First-principles data

crystal & symmetry & theory & remark & formation energy referenced to the P$\bar{3}$m1 phases of Sr$_3$FeSn$_2$O$_9$ and Ba$_3$FeSn$_2$O$_9$ [meV atom⁻¹] \\
\hline
BaSr$_2$FeSn$_2$O$_9$ & P$\bar{3}$m1, no. 164 & r²SCAN & doubtful: the cell and its end members may not have kept one structure & 1.715 \\
Ba2SrFeSn2O9 & P3m1 & MS-PBEl & doubtful: it includes the strain energy of another functional's geometry & -1.685 \\